HSE gives interstitial Ti (Ti_i) in monoclinic hafnia (charge -1, spin 1/2, about C1 symmetry, nucleus: Hf with 7 O at 2.03 to 2.27 Å, 5.09 Å from the atom with the most spin) (remark: hardly checked against measurements for such a metal; the orbital term is left out, and may be large; the isotropic part lacks core polarization) a principal ¹⁷⁷Hf hyperfine value (smallest in size) of 7.98 MHz, a principal ¹⁷⁷Hf hyperfine value (middle in size) of 8.53 MHz and a principal ¹⁷⁷Hf hyperfine value (largest in size) of 8.83 MHz.
HSE predicts that a vacancy of Hf next to interstitial H in HfSiO4 in I41/amd (charge 0, spin 1/2, about C1 symmetry, nucleus: Hf with 8 O at 2.11 to 2.26 Å, 4.59 Å from the atom with the most spin) (remark: this charge is never the stable one; the isotropic part lacks core polarization) has a principal ¹⁷⁷Hf hyperfine value (smallest in size) of -1.30 MHz, a principal ¹⁷⁷Hf hyperfine value (middle in size) of -1.35 MHz and a principal ¹⁷⁷Hf hyperfine value (largest in size) of -1.49 MHz.
HSE predicts that a vacancy of O in HfZrO4 in Pc (polar orthorhombic phase, Hf and Zr in alternate (001) planes, charge +1, spin 1/2, on the O site with 1 Hf and 2 Zr at a mean 2.11 Å, about C1 symmetry, nucleus: Hf with 6 O at 2.03 to 2.18 Å, 3.92 Å from the atom with the most spin) (remark: the isotropic part lacks core polarization) has a principal ¹⁷⁷Hf hyperfine value (smallest in size) of 77.8 MHz, a principal ¹⁷⁷Hf hyperfine value (middle in size) of 79.2 MHz and a principal ¹⁷⁷Hf hyperfine value (largest in size) of 101 MHz.